Sc4NbC4(601) in No. 12 was studied in DFT-r2SCAN, where its γ_surf equals 1.83 J/m^2.

Within r2SCAN+rVV10, W18TcS35 in P3m1 is found to have a formation energy from the elements of -0.84 eV per atom.

Within r2SCAN+U, TiVO4 in No. 82 (remark: the magnetic order is undecided) is found to have a largest atom-resolved magnetic moment of 0.79 μB, a magnetization of 0.19 T and an energy change from FM to the most stable non-FM ordering of 0.0 meV per magnetic atom.

Within RPBE, PtInPb(111) in No. 216 is found to have an E_ads of CH3 (RPBE) of 1.01 eV.